Computed values

Crystal & Symmetry & System & Theory & Remark & Electron band mass [m_0] \\
\hline
monoclinic Se2 Te1 & C2 & ultrathin sheet, 3-layer stack & HISS & - & 0.58 \\
rhombohedral Cu2 La2 O3 S1 & R$\bar{3}$m & - & PBEsol & - & 0.71 \\
monoclinic La3 Ni4 O10 Y1 & Pm & - & PBEsol & - & 1.72 \\
monoclinic Bi1 Ge1 Sb1 Te4 & C2/m & - & GLLB-SC & - & 0.12 \\
triclinic Hg2 In3 Li3 S7 Se1 & P1 & - & HISS & - & 0.24 \\
orthorhombic Ca1 Se3 Sr2 & Cmcm & - & r2SCAN & doubtful & 0.55 \\
triclinic As3 N4 O4 Sb1 & P1 & - & HSE06 & - & 0.51 \\
rhombohedral Ge1 In1 Te3 & R$\bar{3}$ & - & TM & - & 0.11 \\
Cu2HgIn2S5 & Cm & - & HISS & - & 0.15 \\
tetragonal Be1 Ge1 Li1 Na1 Se4 & I$\bar{4}$ & - & PBEsol & - & 0.66 \\
rhombohedral Bi2 Cs2 K2 Li1 Rb1 & R3m & - & HSE06 & - & 0.13 \\
tetragonal Ac1 Na1 Pb2 S4 & I4/mmm & - & HSE06 & - & 0.18 \\
trigonal Bi1 Si1 Te3 & P$\bar{3}$1m & - & r2SCAN+D3(BJ) & - & 0.25 \\
tetragonal Bi1 Ca2 F1 & P4/nmm & - & HSEsol+SOC & - & 0.22 \\
orthorhombic Ga1 In1 Se3 & Cmc2$_1$ & - & r2SCAN+D3(BJ) & - & 0.15 \\
orthorhombic As1 Cu1 Se2 & Pnma & - & LDA & doubtful: the gap is so narrow that the bands may be inverted & 0.28 \\
tetragonal Ge1 Mg1 N2 & I$\bar{4}$2d & - & rev-vdW-DF2 & - & 0.24 \\
rhombohedral B3 Br1 Cl2 O9 Sn6 & R3 & - & LAK & - & 0.90 \\
orthorhombic Ga1 N1 O2 Zn2 & Cmc2$_1$ & - & r2SCAN & - & 0.18 \\
In2 S1 Si2 Te5 & - & ultrathin sheet & PBEsol & - & 0.33 \\
monoclinic Al1 Ga3 In6 P10 & C2 & - & PBEsol & doubtful: it relaxed to a cell whose proportions differ from the given one's by over 8% & 0.08 \\
tetragonal As1 S4 Sc1 & I$\bar{4}$ & - & HSE06 & - & 0.81 \\
CsRb2Ag3Bi2 & R-3m & - & PBEsol & - & 0.26 \\
trigonal Ca6 O1 Sn2 & P$\bar{3}$m1 & - & HSE06 & - & 0.21 \\
orthorhombic Cs1 H4 Pd2 Rb3 & Amm2 & - & PBEsol & - & 0.32 \\
PbB2O3F2 & P31m & - & TASK & - & 1.09 \\
trigonal As2 Cs3 K1 Na1 Rb1 & P3m1 & - & MS1 & - & 0.18 \\
monoclinic Cu2 O6 Pb1 Sr3 & C2 & - & r2SCAN & doubtful & 1.62 \\
trigonal Ca6 Cl6 O2 S1 & P$\bar{3}$1m & - & GAM & - & 0.94 \\
monoclinic Mg1 O4 Sn3 & C2/m & ultrathin sheet, 2-layer stack & r2SCAN & - & 0.88 \\
MgSi2O5 & Cmcm & - & r2SCAN & - & 0.45 \\
triclinic Al1 Cd1 Cl4 & P$\bar{1}$ & - & rev-vdW-DF2 & - & 0.73 \\